Computed values

1. hexagonal ThCa2F6 (P6_3/mmc, #194): r2SCAN+rVV10 net moment 0.0 μB/atom
2. tetragonal HgRuV2 (P4/nmm, #129): DFT (r2SCAN) (remark: the magnetic order is undecided) net moment 0.5 μB/atom
3. tetragonal SrSiP2 (I-42d, #122): DFT (r2SCAN) net moment 0.0 μB/atom
4. orthorhombic Ca3GeS4 (Pmmn, #59): hybrid DFT (HSE06) net moment 0.0 μB/atom